First-principles data

Experiment gives ZnSe (phase not stated) a hole mass of 0.6 m_e (300 K, zincblende and wurtzite not distinguished). wurtzite ZnSe was studied in DFT (PBE), where its harmonic mean of the directional hole effective masses equals 0.260 m₀.
In experiments on unstrained ZnF2 (P42/mnm), the band gap is 7.0 eV. rutile ZnF2 [P42/mnm] (+1% biaxial strain in the (001) plane) was studied in DFT (PBEsol), where its computed E$_{g}$^dir equals 3.384 eV.